formula & system & functional & remark & length of the new B-Si bond in the product [Å] \\
\hline
(110) face of silicon capped with chlorine atoms & reaction BH3(g) + Cl* → BH2* + HCl(g) (exchange with a surface group; the two bonds swap partners) at a surface Si atom, surface cell area 1.25 nm² & r2SCAN+rVV10 & includes the strain of a crowded layer & 2.04 \\